Calculated properties

When an In atom (bonded to 6 O; 2.76 Å from the defect) at interstitial H (charge -1; as a hydroxyl; nearest metals In at 2.1 Å, In at 2.4 Å, In at 2.4 Å, In at 2.7 Å and In at 2.8 Å) in In-Ga-O in the amorphous phase (In:Ga at. ratio 2:1) is calculated with LAK on r²SCAN geometries (remark: such values missed their lab check, which had only other elements; a learned potential made the glass; the structure isn't a minimum in HSE06; it may ionize in a larger cell; metals trap two of the electrons, and in HSE06 such forms are almost never as stable as charge +1), the indium-115 quadrupolar coupling C_Q is 129 MHz.
When an In atom (bonded to 5 O at 2.07 to 2.24 Å) in a-InGaZnO (In:Ga:Zn = 2:1:2) (defect-free, quenched sample 6) is calculated with HSE06 on r²SCAN geometries (remark: such values missed their lab check, which had only other elements; a learned potential made the glass), the indium-115 quadrupolar coupling C_Q is 268 MHz.
When an In atom (with a share of the trapped electrons; neighbours O at 2.13, 2.24, 2.27 and 2.44 Å; nearest metal In at 2.94 Å; 1.9 Å from the defect) at an O vacancy holding one H (charge -1; as H on metal; the missing O was bonded to 2 In and 1 Ga; nearest metals In at 1.9 Å, In at 1.9 Å, Ga at 1.9 Å, In at 3.3 Å and Ga at 3.5 Å) in In-Ga-O in the amorphous phase (In:Ga at. ratio 1:2) is calculated with r2SCAN meta-GGA (remark: such values missed their lab check, which had only other elements; a learned potential made the glass; metals trap two of the electrons, and in HSE06 such forms are almost never as stable as charge +1), the indium-115 quadrupolar coupling C_Q is -358 MHz and the ηQ is 0.29.
When an In atom (with a share of the trapped electrons; neighbours O at 2.13, 2.14, 2.17 and 2.19 Å; nearest metal In at 2.72 Å; 1.77 Å from the defect) at an O vacancy (charge 0; the missing O was bonded to 3 In; nearest metals In at 1.8 Å, In at 2.0 Å, In at 2.5 Å, Zn at 3.4 Å and Ga at 3.5 Å) in a-InGaZnO (In:Ga:Zn = 2:3:1) is calculated with LAK on r²SCAN geometries (remark: such values missed their lab check, which had only other elements; a learned potential made the glass), the indium-115 quadrupolar coupling C_Q is 272 MHz and the ηQ is 0.25.
We ran r2SCAN meta-GGA on an In atom (bonded to 6 O at 2.06 to 2.29 Å) in amorphous In2O3 (defect-free, quenched sample 6) (remark: such values missed their lab check, which had only other elements; a learned potential made the glass) and found that its indium-115 quadrupolar coupling C_Q is 155 MHz and its ηQ is 0.81.
We ran LAK on r²SCAN geometries on an In atom (with a share of the trapped electrons; neighbours O at 2.25, 2.26, 2.29 and 2.61 Å; nearest metal Ga at 2.73 Å; 2.8 Å from the defect) at interstitial H (charge -1; as a hydroxyl; nearest metals Ga at 2.5 Å, Ga at 2.5 Å, Ga at 2.8 Å, In at 2.8 Å and In at 3.0 Å) in a-InGaZnO (In:Ga:Zn = 1:2:1) (remark: such values missed their lab check, which had only other elements; a learned potential made the glass; it may ionize in a larger cell; metals trap two of the electrons, and in HSE06 such forms are almost never as stable as charge +1; includes a lasting rearrangement of the glass) and found that its indium-115 quadrupolar coupling C_Q is -331 MHz and its ηQ is 0.73.
We ran r2SCAN meta-GGA on an In atom (bonded to 5 O at 2.05 to 2.19 Å) in amorphous In-Ga-Zn oxide (In:Ga:Zn = 1:4:1) (defect-free, quenched sample 7) (remark: such values missed their lab check, which had only other elements; a learned potential made the glass) and found that its indium-115 quadrupolar coupling C_Q is -137 MHz and its ηQ is 0.69.
When an In atom (bonded to 5 O; 3.96 Å from the defect) at an O vacancy with one H 4.2 Å away (charge -1; as H on metal; the missing O was bonded to 2 In and 2 Zn; the metals nearest to the vacant site are In at 1.6 Å, Zn at 2.0 Å, Zn at 2.5 Å, In at 3.1 Å and Zn at 3.3 Å) in In-Zn-O in the amorphous phase (In:Zn at. ratio 1:2) is calculated with HSE06 on r²SCAN geometries (remark: such values missed their lab check, which had only other elements; a learned potential made the glass; it may ionize in a larger cell; metals trap two of the electrons, and in HSE06 such forms are almost never as stable as charge +1), the indium-115 quadrupolar coupling C_Q is -246 MHz.
We ran LAK on r²SCAN geometries on an In atom (bonded to 5 O; 2.97 Å from the defect) at interstitial H (charge -1; as H on metal; nearest metals Zn at 1.6 Å, In at 1.9 Å, In at 3.0 Å, In at 3.4 Å and In at 3.5 Å) in a-InGaZnO (In:Ga:Zn = 3:1:1) (remark: such values missed their lab check, which had only other elements; a learned potential made the glass; usually not the lowest form at this charge) and found that its indium-115 quadrupolar coupling C_Q is -196 MHz.
We ran r2SCAN meta-GGA on an In atom (bonded to 6 O; 3.73 Å from the defect) at an O vacancy holding two H (charge 0; as two H on metals; the missing O was bonded to 3 In; nearest metals In at 1.8 Å, In at 2.2 Å, In at 2.3 Å, In at 3.1 Å and In at 3.3 Å) in In-Zn-O in the amorphous phase (In:Zn at. ratio 5:1) (remark: such values missed their lab check, which had only other elements; a learned potential made the glass; includes a lasting rearrangement of the glass) and found that its indium-115 quadrupolar coupling C_Q is -107 MHz and its ηQ is 0.77.
When an In atom (bonded to 5 O; 3.66 Å from the defect) at interstitial H (charge +1; as a hydroxyl; nearest metals In at 2.6 Å, Ga at 2.7 Å, In at 2.7 Å, In at 3.3 Å and In at 3.4 Å) in a-InGaZnO (In:Ga:Zn = 10:1:1) is calculated with r2SCAN meta-GGA (remark: such values missed their lab check, which had only other elements; a learned potential made the glass; includes a lasting rearrangement of the glass), the indium-115 quadrupolar coupling C_Q is -136 MHz and the ηQ is 0.43.
When an In atom (bonded to 6 O at 2.13 to 2.41 Å) in a-InGaZnO (In:Ga:Zn = 2:1:3) (defect-free, quenched sample 6) is calculated with r2SCAN meta-GGA (remark: such values missed their lab check, which had only other elements; a learned potential made the glass), the indium-115 quadrupolar coupling C_Q is 208 MHz and the ηQ is 0.62.
We ran HSE06 on r²SCAN geometries on an In atom (bonded to 5 O at 2.07 to 2.13 Å) in In-Ga-O in the amorphous phase (In:Ga at. ratio 3:1) (defect-free, quenched sample 6) (remark: such values missed their lab check, which had only other elements; a learned potential made the glass) and found that its indium-115 quadrupolar coupling C_Q is 245 MHz.
When an In atom (bonded to 5 O; 2.30 Å from the defect) at an O vacancy holding one H (charge +1; as H on metal; the missing O was bonded to 1 In and 2 Zn; nearest metals Zn at 1.9 Å, Zn at 2.0 Å, In at 2.3 Å, Zn at 2.8 Å and Zn at 3.1 Å) in a-InGaZnO (In:Ga:Zn = 5:1:6) is calculated with LAK on r²SCAN geometries (remark: such values missed their lab check, which had only other elements; a learned potential made the glass; includes a lasting rearrangement of the glass), the indium-115 quadrupolar coupling C_Q is 294 MHz.
We ran HSE06 on r²SCAN geometries on an In atom (bonded to 6 O; 3.79 Å from the defect) at interstitial H (charge -1; as H on metal; nearest metals Zn at 1.7 Å, In at 1.8 Å, In at 2.8 Å, In at 2.8 Å and Ga at 3.4 Å) in a-InGaZnO (In:Ga:Zn = 3:1:2) (remark: such values missed their lab check, which had only other elements; a learned potential made the glass; usually not the lowest form at this charge) and found that its indium-115 quadrupolar coupling C_Q is 221 MHz.
When an In atom (bonded to 6 O; 3.31 Å from the defect) at an O vacancy holding one H (charge +1; as H on metal; the missing O was bonded to 2 In and 1 Ga; nearest metals Ga at 1.7 Å, In at 2.2 Å, In at 2.3 Å, In at 3.6 Å and In at 3.7 Å) in In-Ga-O in the amorphous phase (In:Ga at. ratio 1:1) is calculated with r2SCAN meta-GGA (remark: such values missed their lab check, which had only other elements; a learned potential made the glass), the indium-115 quadrupolar coupling C_Q is 201 MHz and the ηQ is 0.51.
When an In atom (bonded to 6 O; 3.73 Å from the defect) at interstitial H (charge -1; as a hydroxyl; nearest metals Zn at 2.4 Å, In at 2.5 Å, Zn at 2.6 Å, In at 2.8 Å and In at 3.1 Å) in In-Zn-O in the amorphous phase (In:Zn at. ratio 2:1) is calculated with HSE06 on r²SCAN geometries (remark: such values missed their lab check, which had only other elements; a learned potential made the glass; metals trap two of the electrons, and in HSE06 such forms are almost never as stable as charge +1; includes a lasting rearrangement of the glass), the indium-115 quadrupolar coupling C_Q is 111 MHz.
When an In atom (bonded to 6 O; 2.68 Å from the defect) (the lower in coupling of 2 such) at interstitial H (charge +1; as a hydroxyl; nearest metals In at 2.6 Å, In at 2.7 Å, In at 2.7 Å, In at 3.0 Å and In at 3.1 Å) in a-InGaZnO (In:Ga:Zn = 4:1:1) is calculated with LAK on r²SCAN geometries (remark: such values missed their lab check, which had only other elements; a learned potential made the glass), the indium-115 quadrupolar coupling C_Q is -199 MHz.
When an In atom (bonded to 4 O; 2.84 Å from the defect) at an O vacancy holding one H (charge -1; as H on metal; the missing O was bonded to 3 In and 1 Zn; nearest metals Zn at 2.1 Å, In at 2.3 Å, In at 2.5 Å, In at 2.5 Å and In at 2.8 Å) in underdense amorphous InGaZnO4 of density 5.53 g/cm³ is calculated with HSE06 on r²SCAN geometries (remark: such values missed their lab check, which had only other elements; a learned potential made the glass; it may ionize in a larger cell; metals trap two of the electrons, and in HSE06 such forms are almost never as stable as charge +1; the sign means little, as η is near 1), the indium-115 quadrupolar coupling C_Q is -125 MHz.
We ran LAK on r²SCAN geometries on an In atom (bonded to 5 O; 3.42 Å from the defect) at interstitial H (charge +1; as a hydroxyl; nearest metals Ga at 2.4 Å, Zn at 2.7 Å, In at 2.7 Å, Ga at 2.8 Å and In at 3.2 Å) in a-InGaZnO (In:Ga:Zn = 3:2:1) (remark: such values missed their lab check, which had only other elements; a learned potential made the glass) and found that its indium-115 quadrupolar coupling C_Q is -294 MHz.
We ran r2SCAN meta-GGA on an In atom (bonded to 5 O; to 6 O without the defect; 2.35 Å from the defect) at an O vacancy (charge +2; the missing O was bonded to 3 In and 1 Zn; nearest metals In at 2.3 Å, In at 2.4 Å, In at 2.7 Å, Zn at 2.8 Å and Zn at 3.2 Å) in In-Zn-O in the amorphous phase (In:Zn at. ratio 1:5) (remark: such values missed their lab check, which had only other elements; a learned potential made the glass) and found that its indium-115 quadrupolar coupling C_Q is -236 MHz and its ηQ is 0.47.
We ran r2SCAN meta-GGA on an In atom (with a share of the trapped electrons; neighbours O at 2.17, 2.24, 2.31, 2.40 and 2.61 Å; nearest metal Zn at 2.62 Å; 2.95 Å from the defect) at interstitial H (charge -1; as a hydroxyl; nearest metals Zn at 2.4 Å, Ga at 2.4 Å, In at 2.7 Å, Zn at 2.8 Å and Zn at 2.8 Å) in a-InGaZnO (In:Ga:Zn = 1:3:2) (remark: such values missed their lab check, which had only other elements; a learned potential made the glass; metals trap two of the electrons, and in HSE06 such forms are almost never as stable as charge +1) and found that its indium-115 quadrupolar coupling C_Q is -333 MHz and its ηQ is 0.71.
When an In atom (bonded to 5 O; 3.54 Å from the defect) at interstitial H (charge -1; as H on metal; nearest metals Zn at 1.7 Å, Zn at 1.8 Å, Zn at 2.8 Å, Zn at 3.1 Å and In at 3.5 Å) in In-Zn-O in the amorphous phase (In:Zn at. ratio 1:1) is calculated with LAK on r²SCAN geometries (remark: such values missed their lab check, which had only other elements; a learned potential made the glass; usually not the lowest form at this charge), the indium-115 quadrupolar coupling C_Q is 206 MHz.
When an In atom (bonded to 5 O; 3.38 Å from the defect) at interstitial H (charge -1; as H on metal; nearest metals Zn at 1.7 Å, In at 1.9 Å, In at 2.7 Å, In at 3.3 Å and Ga at 3.3 Å) in a-InGaZnO (In:Ga:Zn = 5:1:3) is calculated with r2SCAN meta-GGA (remark: such values missed their lab check, which had only other elements; a learned potential made the glass; usually not the lowest form at this charge), the indium-115 quadrupolar coupling C_Q is -259 MHz and the ηQ is 0.48.
We ran LAK on r²SCAN geometries on an In atom (with a share of the trapped electrons; neighbours O at 2.10, 2.16 and 2.24 Å; nearest metal Ga at 2.64 Å; 1.35 Å from the defect) at an O vacancy (charge 0; the missing O was bonded to 1 In and 2 Ga; nearest metals In at 1.4 Å, Ga at 1.5 Å, Ga at 2.5 Å, In at 3.4 Å and Ga at 3.6 Å) in In-Ga-O in the amorphous phase (In:Ga at. ratio 1:5) (remark: such values missed their lab check, which had only other elements; a learned potential made the glass) and found that its indium-115 quadrupolar coupling C_Q is 316 MHz and its ηQ is 0.85.